Q: What does PBE0-D3(BJ)/SMD//B3LYP-D4 give for the Si–F cleavage reaction of SiH₃-F with OH⁻ in water (3 further explicit waters, etchant at 1 mol/L, associative path) (remark: this method missed its lab check; the change with temperature is unreliable; rough, as its top isn't a saddle)?
A: The log10 of the Eyring rate constant per bond (s⁻¹) at 80 °C and 1 M etchant is 7.2.

Q: What does DD-PBE0 on HSE06 geometries give for Ti on Zr's site in monoclinic ZrO2 (space group P21/c) (charge -2, spin 1, about C1 symmetry, nucleus: Ti with 7 O at 2.15 to 2.35 Å, part of the defect and with the most spin) (remark: transition-metal guests' couplings missed their lab check; much of the isotropic part may be the PAW potential's error; the orbital term is left out, and may be large)?
A: The A_iso(⁴⁷Ti) is 37.8 MHz.

Q: What does RPBE + Boltzmann transport give for epsilon-dititanium nitride (remark: the same calculation in r2SCAN missed its lab check)?
A: The a-axis electron mean free path at 295 K, ρλ/ρ_ph is 5.29 nm, the λ_c at 295 K, electron mean free path from (ρλ)_c/ρ_ph,c is 5.44 nm, the current-weighted electron MFP along a at 295 K is 5.62 nm and the electron mean free path along [001], weighted by contribution to the current, at 295 K is 5.78 nm.

Q: What does dielectric-dependent range-separated hybrid r2SCAN give for substitutional Ir on the W site in freestanding 2H-WSe₂ monolayer (remark: such values missed their lab check)?
A: The (−1/0) thermodynamic transition level above the valence band edge is 1.67 eV, the (−1/0) thermodynamic transition level below the conduction band edge is 0.91 eV, the (0/-1) transition level referenced to vacuum is -4.10 eV, the (−2/−1) thermodynamic transition level above the valence band edge is 2.67 eV, the (−2/−1) thermodynamic transition level below the conduction band edge is -0.09 eV and the (-1/-2) transition level referenced to vacuum is -3.10 eV.

Task: estimate the DFT (r2SCAN) result for a Ga atom (bonded to 4 O and 1 H; to 4 O without the defect; 1.74 Å from the defect) at interstitial H (charge -1; as H on metal; nearest metals Zn at 1.7 Å, Ga at 1.7 Å, Zn at 2.3 Å, Zn at 2.7 Å and Ga at 3.1 Å) in amorphous InGaZnO_x (In/Ga/Zn molar ratio 4/1/1) (remark: such values missed their lab check; a learned potential made the glass; usually not the lowest form at this charge; the sign means little, as η is near 1).
Answer: NQCC C_Q for Ga-71 -7.1 MHz and electric-field-gradient (EFG) asymmetry η 0.92

Task: estimate the hybrid DFT (HSE06) result for PdBi2 (space group I4/mmm) (r2SCAN structure) (remark: without dispersion, so weakly bound layers or chains may lie too far apart; the lattice has imaginary phonons at 295 K in one or more functionals).
Answer: resistivity–mean free path product for transport along a, constant-λ approximation 11.4 ×10⁻¹⁶ Ω m², ρ₀λ product along c (constant mean free path approximation) 14.7 ×10⁻¹⁶ Ω m² and ρ×λ figure of merit (constant mean free path, from the isotropic average of the conductivity tensor) 12.4 ×10⁻¹⁶ Ω m²

Q: What does LAK on r2SCAN geometries give for an O atom (bonded to 3 In; 3.42 Å from the defect) at interstitial H (charge +1; as a hydroxyl; nearest metals In at 2.5 Å, In at 2.6 Å, In at 2.7 Å, In at 2.8 Å and In at 3.0 Å) in a-In₂O₃ (remark: such values missed their lab check; a learned potential made the glass)?
A: The C_Q (e²qQ/h) of ¹⁷O is 5.14 MHz.

Q: What does B3LYP-D4/C-PCM give for the second transition state in the aqueous cleavage of the Si-O bond of Si(OSiH3)3-OH (a cluster model of SiO2) by two HF (3 further explicit waters, etchant at 1 mol/L, its parts already together, associative path; at this point: 2 H transfers)?
A: The Si–O_LG distance (LG: leaving group) is 1.696 Å and the imaginary frequency (absolute value) is 183 cm-1.

Q: What does ωB97X-D3(BJ) give for gaseous Mo(C2Me2)(CO)4⁻ (doublet, anion of: (2-butyne)tetracarbonylmolybdenum)?
A: The shortest central atom–ligand distance d(Mo–C) is 1.997 Å, the longest Mo(center)–C(ligand) distance is 2.123 Å, the minimum bond angle θ(C–Mo–C) is 83 degrees, the ∠(C–Mo–C)_max is 149 degrees, the smallest C-Mo-C2Me2 angle is 105 degrees and the largest C-Mo-C2Me2 angle is 117 degrees.

Q: What does r2SCAN-D4//ωB97X-D3(BJ) give for the gas-phase dissociative electron attachment e⁻ + BCl2(acac) → BCl2 + acac⁻ (acac: acetylacetonato) (remark: not checked against measurements)?
A: The thermodynamic threshold energy at 0 K is 2.78 eV.

Task: estimate the PBEsol ΔSCF on r2SCAN+rVV10 geometries result for a surface Ti atom (bonded to 5 N, and to 2 C of the adsorbate; 0.1 Å below the adsorbate-free surface's top heavy atom) beside intact adsorbed benzaldehyde on clean TiN(100) surface (coverage 0.86 per nm²) (remark: its lab check passed, but had no case like this; its calibration, in a metal, may not carry over).
Answer: binding energy of the Ti 2p3/2 photoemission line (zero at the Fermi level, calibrated using one measured line) 454.89 eV

Task: estimate the PBEsol + Boltzmann transport with a constant mean free path result for CaZnSn (space group P63/mmc) (r2SCAN structure) (remark: the same calculation in r2SCAN missed its lab check; the mean Hall coefficient's sign depends on the scattering that is assumed; so anisotropic that a polycrystal's value can lie far from the mean).
Answer: ordinary R_H (B ∥ a, B → 0, 295 K) -46.7 ×10⁻¹⁰ m³/C, ordinary weak-field Hall coefficient at 295 K with the field along the c axis (negative for electron-like carriers) -7.19 ×10⁻¹⁰ m³/C and ordinary Hall coefficient R_0 in the weak-field limit at 295 K, averaged over directions (negative for electron-like carriers) -33.5 ×10⁻¹⁰ m³/C